r2SCAN meta-GGA run on Sr2CuGa in R3m, (11-20) surface, 8.7 Å film finished: mean distance to the nearest neighbour = 2.777 Å, distance between the film's outermost nuclei = 6.502 Å, shortest distance between two atoms = 2.419 Å
r2SCAN meta-GGA run on monoclinic CoPt3Ni2(100) slab in C2/m, t_film = 19.4 Å finished: mean distance to the nearest neighbour = 2.595 Å, distance between the film's outermost nuclei = 17.37 Å, shortest distance between two atoms = 2.580 Å
r2SCAN meta-GGA run on orthorhombic NbPtSi(110) slab in Pnma, t_film = 6.6 Å finished: mean distance to the nearest neighbour = 2.414 Å, distance between the film's outermost nuclei = 5.692 Å, shortest distance between two atoms = 2.314 Å
r2SCAN meta-GGA run on monoclinic V9Ir(010) slab in C2/m, t_film = 8.4 Å finished: mean distance to the nearest neighbour = 2.496 Å, distance between the film's outermost nuclei = 6.269 Å, shortest distance between two atoms = 2.472 Å
r2SCAN meta-GGA run on cubic RuPdAs(110) slab in F-43m, t_film = 8.1 Å finished: mean distance to the nearest neighbour = 2.436 Å, distance between the film's outermost nuclei = 6.148 Å, shortest distance between two atoms = 2.394 Å
DFT (PBEsol) run on Ti2Al, slab model of the (010) surface, thickness ~9 Å, Cd replacing the outermost Al atoms finished: mean distance to the nearest neighbour = 2.740 Å, height between the outermost atoms = 7.380 Å, distance from a replaced site to the nearest atom of the rest of the film = 2.855 Å
DFT (PBEsol) run on trigonal Fe3Co5(11-20) slab in P3m1, t_film = 6.1 Å finished: mean distance to the nearest neighbour = 2.365 Å, distance between the film's outermost nuclei = 5.230 Å, shortest distance between two atoms = 2.337 Å
r2SCAN meta-GGA run on tetragonal Ir4CuAl5(110) slab in P4/mmm, t_film = 8.4 Å finished: mean distance to the nearest neighbour = 2.535 Å, distance between the film's outermost nuclei = 6.588 Å, shortest distance between two atoms = 2.494 Å